Computed values

Crystal, Space group, Theory, Result
VPd6Al, P4/mmm, r2SCAN, V 3d projected DOS at the Fermi level (states/eV per V atom) 1.13; Pd 4d projected DOS at the Fermi level (states/eV per Pd atom) 0.51; Al 3p projected DOS at the Fermi level (states/eV per Al atom) 0.092
Ca2Cu5Ga5, Pmmm, r2SCAN, Ca 3d projected DOS at the Fermi level (states/eV per Ca atom) 0.43; Cu 3d projected DOS at the Fermi level (states/eV per Cu atom) 0.093; Ga 4s projected DOS at the Fermi level (states/eV per Ga atom) 0.056; Ga 4p projected DOS at the Fermi level (states/eV per Ga atom) 0.31
AgIn4Ga, I4/mcm, r2SCAN, Ag 4d projected DOS at the Fermi level (states/eV per Ag atom) 0.059; In 5s projected DOS at the Fermi level (states/eV per In atom) 0.14; In 5p projected DOS at the Fermi level (states/eV per In atom) 0.28; Ga 4s projected DOS at the Fermi level (states/eV per Ga atom) 0.11; Ga 4p projected DOS at the Fermi level (states/eV per Ga atom) 0.25
BaSr7Co2Fe6O24, Amm2, r²SCAN+U, Ba 5d projected DOS at the Fermi level (states/eV per Ba atom) 0.004; Sr 4d projected DOS at the Fermi level (states/eV per Sr atom) 0.004; Co 3d projected DOS at the Fermi level (states/eV per Co atom) 0.12; Fe 3d projected DOS at the Fermi level (states/eV per Fe atom) 0.083; O 2p projected DOS at the Fermi level (states/eV per O atom) 0.19